crystal & space group & system & functional & remark & result & measured \\
\hline
Mn4Fe3Al & Immm, #71 & - & r2SCAN & doubtful: it relaxed to a cell whose proportions differ from the given one's by over 8% & density of states within about 0.2 eV of the Fermi level 0.584 states/eV per atom; spin polarisation near the Fermi level -37.27 %; largest spin moment on one atom 3.628 μB & - \\
Ti4IrRh3As4 & P-43m, #215 & - & PET-OMAD-S+D3(BJ) (machine-learned potential) & - & volume 16.1 Å³ per atom & - \\
Hf3PO & Cmcm, #63 & - & HSE06 & - & volume 15.4 Å³ per atom & - \\
Ag2GeSiTe4 & Fmm2, #42 & -2% uniaxial strain along [001] & HSE06 & - & calculated band gap 0.52 eV & - \\
InAlPSb & P21/m, #11 & -1% biaxial strain in the (001) plane & HSE06 & - & density of states within about 0.2 eV of the Fermi level 0.215 states/eV per atom; energy relative to the unstrained cell 1.613 meV/atom; mean in-plane stress, positive in tension -1.117 GPa & - \\
Fe3B & I-42m, #121 & +3% biaxial strain in the (001) plane & HISS & - & magnetic moment 2.02 μB per atom & - \\
Cs2Se5 & C2/m, #12 & - & LMBJ & doubtful & hole mass (harmonic mean over directions) 0.932 m_e & - \\
Cu7Pb & I4/mmm & - & HSE06 & doubtful: it relaxed to a cell whose proportions differ from the given one's by over 8% & calculated band gap 0.00 eV & - \\
CuBC4N4 & P-43m, #215 & +2% biaxial strain in the (110) plane & TM & - & energy relative to the unstrained cell 1.438 meV/atom; mean in-plane stress, positive in tension 0.864 GPa & - \\
MAX-phase Ti2GaN & - & +2.25% uniaxial strain along [0001] & r2SCAN & - & volume 13.0 Å³ per atom & - \\
BiNbO4 & Cmc21, #36 & +1.5% biaxial strain in the (001) plane & r2SCAN & - & electron effective mass 0.99 electron masses & - \\
Nb6MgPd3 & Amm2, #38 & - & PET-OMat-S (machine-learned potential) & - & lowest optical phonon at the zone centre (negative if imaginary) 51.94 cm⁻¹ & - \\
CdTe & - & +4.5% shear strain between [001] and [110] & B3LYP & - & calculated smallest direct gap 1.646 eV & unstrained CdTe (F-43m): band gap 1.56 eV (0 K) \\
Ti2W2N3 & I4/mmm, #139 & - & PBEsol & - & density of states within about 0.2 eV of the Fermi level 0.347 states/eV per atom & - \\
Ta3MnO8 & Cm & - & r2SCAN & not the ground state & mean distance from the Ta site to its first shell of neighbours 1.994 Å & - \\
C2H6Zn & P21/c, #14 & at 1 GPa & HSE06+D3 & doubtful & hole mass (harmonic mean over directions) 2.210 m_e & - \\